{"formula": "wurtzite GaN", "case": "Mg at the Ga position complexed with Li at the Ga position (Mg_{Ga}–Li_{Ga}), charge -1, C1 but nearly Cs symmetry, local vibrational mode: the highest of 5, mostly of atoms other than the defect's Li, in a phonon gap", "xc": "r2SCAN", "remark": "its lab check passed, but had no case like this; a nearby empty level may soften the modes too much", "vibrational frequency in the harmonic approximation [1/cm]": 483, "harmonic mode frequency ω (defect Li as ⁶Li instead of ⁷Li) [1/cm]": 486}
{"formula": "a-InGaZnO4 surface at a coverage of 6.9 OH/nm²", "case": "band of the bend of OH bonded to Ga and In (mixed with the bend of OH bonded to two Zn; the 3rd highest in wavenumber of 3 such; one mode per cell) at the reacting site before the step O-H* + O-AlMe2* → (O)2AlMe* + CH4 (earlier: AlMe3 monomer binds at O-H and loses Me as CH4), simulation cell of 1.2 nm²", "xc": "PBEsol", "remark": "such values missed their lab check in r2SCAN+rVV10; one small patch, and a learned potential made the glass", "vibrational frequency in the harmonic approximation [1/cm]": 738}
{"formula": "α-cristobalite SiO2(101) slab bearing 4.9 single silanols (≡Si-OH) per square nanometer of surface", "case": "band of the bend of OH bonded to Si (mixed with the Si-O stretch of OH bonded to Si; motion of the slab's own bonds; one mode per cell) at the reacting site before the step B-O-H* + Hf(NMe2)4 → B-O-Hf(NMe2)3* + HNMe2 (earlier: BCl3 binds at O-H and loses Cl as HCl, then H2O replaces the grafted group's Cl with OH, releasing HCl (twice)), simulation cell of 1.6 nm²", "xc": "r2SCAN+rVV10", "remark": "such values missed their lab check in r2SCAN+rVV10", "vibrational frequency in the harmonic approximation [1/cm]": 884}
{"formula": "bare Mo(110)", "case": "band of the skeletal bend at B bonded to two F and Mo (the lower in wavenumber of 2 such; one mode per cell) at the reacting site before the step F* + BF2* → BF3 (earlier: BF3 dissociates at its bond to F), 1.1 nm² cell", "xc": "r2SCAN+rVV10", "remark": "such values missed their lab check in r2SCAN+rVV10", "vibrational frequency in the harmonic approximation [1/cm]": 400}
{"formula": "clean Ir(111) surface", "case": "band of the bend of CH bonded to two C and Ru (mixed with the C-C stretch of CH bonded to two C and Ru; twist of CH2 bonded to two C; the 2nd highest in wavenumber of 5 such; 4 modes per cell) at the reacting site after the step Ru(EtCp)2 → C14H17Ru* + H* (Ru(EtCp)2 dissociates at a C-H bond of an ethyl's CH3), simulation cell of 1.0 nm²", "xc": "r2SCAN+rVV10", "remark": "such values missed their lab check in r2SCAN+rVV10; the product may have lower forms", "harmonic vibrational frequency (intensity-weighted average) [1/cm]": 1249, "harmonic wavenumber with deuterium substituted for hydrogen [1/cm]": 1019}
{"formula": "bixbyite Y2O3", "case": "N at the O position complexed with Ge at the Y position (N_{O}–Ge_{Y}), charge +1, C1 symmetry, local vibrational mode: the 3rd highest of 4", "xc": "PBEsol at r2SCAN's lattice", "remark": "its lab check passed, but had no case like this; may lie within the host's longitudinal optical band", "vibrational frequency in the harmonic approximation [1/cm]": 610}
{"formula": "Ru(0001), with a quarter layer of O in hcp hollows (2×2)", "case": "band of the Pt-C stretch of CH bonded to two C and Pt (mixed with the skeletal bend at CH bonded to two C and Pt; one mode per cell) at the reacting site after the step Pt(MeCp)Me3 → C9H15Pt* + H* (Pt(MeCp)Me3 dissociates at a C-H bond of the ring's methyl), simulation cell of 1.0 nm²", "xc": "r2SCAN+rVV10", "remark": "such values missed their lab check in r2SCAN+rVV10; the product may have lower forms", "vibrational frequency in the harmonic approximation [1/cm]": 315, "harmonic wavenumber with deuterium substituted for hydrogen [1/cm]": 289}
{"formula": "3C-SiC", "sg": "F-43m", "case": "B on Si's site next to P on Si's site, 3C polytype, charge 0, Cs symmetry, local vibrational mode: the 2nd highest of 4, mostly of atoms other than the defect's P and B, in a phonon gap", "xc": "r2SCAN", "remark": "its lab check passed, but had no case like this", "vibrational frequency in the harmonic approximation [1/cm]": 713}
{"formula": "hydroxylated m-HfO2(-111) (2.3 terminal OH and 2.3 μ-OH per nm²)", "case": "band of the bend of OH bonded to two Hf (the 3rd highest in wavenumber of 3 such; one mode per cell) at the reacting site after the step O-H* + Si2Cl6 → O-Si(SiCl3)Cl2* + HCl (SiCl3 = trichlorosilyl), simulation cell of 1.3 nm²", "xc": "r2SCAN+rVV10", "remark": "such values missed their lab check in r2SCAN+rVV10; the product may have lower forms; less sure, as it couples to atoms that were held", "vibrational frequency in the harmonic approximation [1/cm]": 812, "harmonic wavenumber with deuterium substituted for hydrogen [1/cm]": 593}
{"formula": "hydroxylated monoclinic ZrO2(001), with 7.5 bridging OH per nm²", "case": "band of the O-H stretch of hydrogen-bonded OH bonded to two Zr (one mode per cell) at the reacting site after the step O-H* + HfCl4 → O-HfCl3* + HCl, 1.1 nm² cell", "xc": "PBEsol", "remark": "such values missed their lab check in r2SCAN+rVV10; the product may have lower forms", "vibrational frequency in the harmonic approximation [1/cm]": 2826}
{"formula": "2×1-reconstructed (100) face of silicon with one hydrogen atom chemisorbed on every dimer atom", "case": "band of the antisymmetric C-H stretch of CH3 bonded to C (the higher in wavenumber of 2 such; 4 modes per cell) at the reacting site after the step Si-H* + Ir(acac)3 → Si-Ir(acac)2* + Hacac, simulation cell of 1.2 nm²", "xc": "PBEsol", "remark": "the product may have lower forms", "harmonic vibrational frequency (intensity-weighted average) [1/cm]": 3066}
{"formula": "Hf1 O4 Zr1", "sg": "Pc", "case": "W at the Hf position complexed with N at the O position (W_{Hf}–N_{O}), polar orthorhombic phase, Hf and Zr in alternate (001) planes, charge +3, at a 3-fold site of O, C1 symmetry, local vibrational mode: the highest of 2, mainly a stretch of W-N", "xc": "HSE06 at r2SCAN's lattice", "remark": "its lab check passed, but had no case like this; the structure may be metastable in r2SCAN", "vibrational frequency in the harmonic approximation [1/cm]": 948}
{"formula": "2H-WS2", "sg": "P63/mmc", "case": "Ta at the W position complexed with N at the S position (Ta_{W}–N_{S}), 2H polytype, at the measured lattice, charge -1, Cs symmetry, local vibrational mode: the 2nd highest of 4, mainly a stretch of Ta-N", "xc": "r2SCAN", "vibrational frequency in the harmonic approximation [1/cm]": 609, "ν̃_harm (¹⁴N → ¹⁵N at the defect's N) [1/cm]": 589}
{"formula": "Ge(100)-(2×1), with one H on each dimer atom", "case": "band of the twist of CH2 bonded to C and N (one mode per cell) at the reacting site after the step Ge-H* + Hf(NEtMe)4 → Ge-NEtMe* + HfH(NEtMe)3, 1.3 nm² cell", "xc": "r2SCAN+rVV10", "remark": "the product may have lower forms", "vibrational frequency in the harmonic approximation [1/cm]": 1324}
{"formula": "cuprite Cu2O", "case": "vacant O site complexed with N at the O position (Va_{O}–N_{O}), charge -1, Cs but nearly C3v symmetry, local vibrational mode: the 3rd highest of 3", "xc": "RPBE at r2SCAN's lattice", "remark": "its lab check passed, but had no case like this; the structure may be metastable in r2SCAN", "vibrational frequency in the harmonic approximation [1/cm]": 680}
{"formula": "wurtzite ZnO", "case": "interstitial Li atom complexed with Mg at the Zn position (Li_{i}–Mg_{Zn}), charge +1, Cs symmetry, local vibrational mode: the 2nd highest of 5", "xc": "PBEsol at r2SCAN's lattice", "remark": "its lab check passed, but had no case like this; may lie within the host's longitudinal optical band", "vibrational frequency in the harmonic approximation [1/cm]": 574}